When Sc3As5O12 (I-43m) is calculated with r²SCAN, the density is 4.48 g/cm³, the energy above competing phases is 6 meV/atom and the cohesive energy is 5.26 eV/atom.
We ran r²SCAN on WNi6Sb (P2_1/m, No. 11) and found that its density is 11.32 g/cm³, its energy above competing phases is 45 meV/atom, its cohesive energy is 4.86 eV/atom and its states at Fermi level is 0.65 per eV per atom.